dissociative electron ionisation of an isolated SiF₄ molecule into SiF₃⁺, atomic fluorine and 2 outgoing electrons by PBE0-D3(BJ)//ωB97X-D3(BJ) (remark: not checked against measurements) => thermochemical onset at 0 K 15.98 eV
gas-phase dissociative electron attachment e⁻ + BMe2I → BMe2 + I⁻ by B2GP-PLYP-D3(BJ)//ωB97X-D3(BJ) (remark: not checked against measurements) => thermochemical onset at 0 K 0.74 eV
the gas-phase dissociative ionization e⁻ + Ca(allyl)2 → Ca(allyl) + allyl⁺ + 2 e⁻ by PBE0-D3(BJ)//ωB97X-D3(BJ) (remark: not checked against measurements) => thermochemical onset at 0 K 10.62 eV
gas-phase ion-pair formation e⁻ + SnEt3 → SnEt2⁻ + C2H5⁺ + e⁻ by PBE0-D3(BJ)//ωB97X-D3(BJ) (remark: not checked against measurements) => thermochemical onset at 0 K 8.82 eV